## CaBi2SnO6 (No. 146), under an applied pressure of 6 GPa
AM05 results
one-third of the trace of the high-frequency dielectric tensor: 5.647
static refractive index n(0) averaged over directions: 2.376
Δn (n_e − n_o): -0.088

## Al3Tl2P3S3 (No. 6)
DFT-PBEsol results
remark: doubtful
one-third of the trace of the high-frequency dielectric tensor: 8.594
static refractive index n(0) averaged over directions: 2.932

## SiGe5O12 (No. 1)
DFT-r2SCAN results
one-third of the trace of the high-frequency dielectric tensor: 2.855
static refractive index n(0) averaged over directions: 1.690

## CsRb3AuI2Cl (No. 6)
DFT-r2SCAN results
one-third of the trace of the high-frequency dielectric tensor: 2.784
static refractive index n(0) averaged over directions: 1.668

## LuScNb2O8 (No. 119)
DFT-PBEsol results
one-third of the trace of the high-frequency dielectric tensor: 4.499
static refractive index n(0) averaged over directions: 2.121
Δn (n_e − n_o): 0.138

## ordered Ba0.8Sr0.2O (No. 87), shear strain of +3.38% between the [110] and [001] directions
AK13 results
one-third of the trace of the high-frequency dielectric tensor: 3.650
static refractive index n(0) averaged over directions: 1.910

## NaCd2GaSeS3 (No. 8)
DFT-PBEsol results
one-third of the trace of the high-frequency dielectric tensor: 5.728
static refractive index n(0) averaged over directions: 2.393

## diyttrium triselenide (No. 11)
DFT-PBEsol results
remark: doubtful
one-third of the trace of the high-frequency dielectric tensor: 7.201
orientation-averaged phonon thermal conductivity at 300 K: 2.772 W/m·K
isotropic average of the lattice thermal conductivity tensor at 300 K in the absence of isotopic disorder: 2.799 W/m·K
static refractive index n(0) averaged over directions: 2.683

## Sc2S3 (C2/m)
r²SCAN+D3(BJ)-ATM results
one-third of the trace of the high-frequency dielectric tensor: 7.153
static refractive index n(0) averaged over directions: 2.675

## K5PS (No. 123)
SOGGA results
remark: doubtful
one-third of the trace of the high-frequency dielectric tensor: 5.270
static refractive index n(0) averaged over directions: 2.296

## MgZn2Sn3O6 (No. 42)
DFT-r2SCAN results
one-third of the trace of the high-frequency dielectric tensor: 4.455
static refractive index n(0) averaged over directions: 2.111

## AlGaP2O8 (No. 5)
GAM results
one-third of the trace of the high-frequency dielectric tensor: 2.314
static refractive index n(0) averaged over directions: 1.521

## LiCd2InTeSe3 (Cm)
DFT-PBEsol results
remark: doubtful
one-third of the trace of the high-frequency dielectric tensor: 7.197
static refractive index n(0) averaged over directions: 2.683

## GeGa2O4 (Ama2)
DFT-PBEsol results
one-third of the trace of the high-frequency dielectric tensor: 3.919
static refractive index n(0) averaged over directions: 1.980

## NaCdPO4 (I-4), -3% biaxial strain in the (100) plane
HLE16 results
one-third of the trace of the high-frequency dielectric tensor: 2.178
static refractive index n(0) averaged over directions: 1.476

## BaSrZnP2 (No. 36)
DFT-PBEsol results
remark: doubtful
one-third of the trace of the high-frequency dielectric tensor: 10.41
orientation-averaged phonon thermal conductivity at 300 K: 1.975 W/m·K
isotropic average of the lattice thermal conductivity tensor at 300 K in the absence of isotopic disorder: 1.986 W/m·K
static refractive index n(0) averaged over directions: 3.227